{"formula": "In2AgRbBr8", "sg": "P-1, #2", "xc": "r2SCAN meta-GGA", "cell parameter a [Å]": 6.895, "unit-cell edge length b [Å]": 7.406, "lattice parameter c [Å]": 7.632, "theoretical density [g/cc]": 4.648, "⟨d_NN⟩ [Å]": 2.720, "shortest In–X distance (X in the first shell) [Å]": 2.585}
{"formula": "CSi7", "sg": "P-43m", "xc": "DFT (PBE)", "V/N [Å³ per atom]": 17.5}